Calculated properties

Within GAM, an As-for-P substitution (8-fold site) in tetragonal La2P3Rh4Sc [P-4m2] (1 in 12) is found to have a density of states within about 0.4 eV of the Fermi energy of 0.658 states/eV per atom.
Within PBEsol, tetragonal Ba5BiGe2 [I4/mcm] is found to have a density of states within about 0.4 eV of the Fermi energy of 0.562 states/eV per atom.
Within r²SCAN, a neutral Ni vacancy (site 2 of 2) in tetragonal Ni3PdTi8 [P4/mmm] (48-atom cell) is found to have a density of states within about 0.4 eV of the Fermi energy of 0.828 states/eV per atom.
A Ta-for-Ti substitution in tetragonal ordered Hf0.2Ti0.8C [I4/m] (1 in 12) was studied in r²SCAN+SOC, where its density of states within about 0.4 eV of the Fermi energy equals 0.159 states/eV per atom.
A S-for-Se substitution in monoclinic Bi2Sc3Se [C2/m] (1 in 6) was studied in r²SCAN-L, where its density of states within about 0.4 eV of the Fermi energy equals 0.475 states/eV per atom.
An Au-for-vanadium substitution (12-fold site) in tetragonal Se4V5 [I4/m] (1 in 15) was studied in r²SCAN, where its density of states within about 0.4 eV of the Fermi energy equals 0.777 states/eV per atom.
Mg substituting for Ti (site 1 of 3) in NbTi5C6 [P-3m1] (1 in 20) was studied in PBEsol, where its density of states within about 0.4 eV of the Fermi energy equals 0.216 states/eV per atom.
Within HSE06, a neutral Pt vacancy (site 2 of 3) in orthorhombic Pt5Sn [Cmmm] (36-atom cell) is found to have a density of states within about 0.4 eV of the Fermi energy of 0.562 states/eV per atom.
Within WC, a Sb-for-P substitution (site 1 of 2) in TiP-type PZr (1 in 16) is found to have a density of states within about 0.4 eV of the Fermi energy of 0.342 states/eV per atom.
Within HSE06, an O-for-N substitution in trigonal CNSc3Sn [P-3m1] (1 in 6) is found to have a density of states within about 0.4 eV of the Fermi energy of 0.286 states/eV per atom.
rhombohedral CoFe4Ga2 [R-3m] was studied in r²SCAN, where its density of states within about 0.4 eV of the Fermi energy equals 0.630 states/eV per atom, its spin polarization ratio near the Fermi energy equals -42.47 % and its highest spin magnetic moment among all atomic sites equals 2.713 μ_B.
L12 Ir3Ti was studied in mBEEF, where its density of states within about 0.4 eV of the Fermi energy equals 0.675 states/eV per atom.